Calculated properties

Within r2SCAN meta-GGA, gamma titanium aluminide is found to have a strongest Raman line efficiency of 0 ×10⁻⁹ per cm per sr and a total Raman efficiency of 0 ×10⁻⁹ per cm per sr.

L12 LaPd3 [Pm-3m] was studied in r2SCAN meta-GGA, where its strongest Raman line efficiency equals 0 ×10⁻⁹ per cm per sr and its total Raman efficiency equals 0 ×10⁻⁹ per cm per sr.

antiperovskite Mn₃ZnN [Pm-3m] was studied in r2SCAN meta-GGA, where its strongest Raman line efficiency equals 0 ×10⁻⁹ per cm per sr and its total Raman efficiency equals 0 ×10⁻⁹ per cm per sr.

CsCl-type ScCo was studied in r2SCAN meta-GGA, where its strongest Raman line efficiency equals 0 ×10⁻⁹ per cm per sr and its total Raman efficiency equals 0 ×10⁻⁹ per cm per sr.

Within r2SCAN meta-GGA, Ti4C3N [Pm-3m] is found to have a strongest Raman line efficiency of 0 ×10⁻⁹ per cm per sr and a total Raman efficiency of 0 ×10⁻⁹ per cm per sr.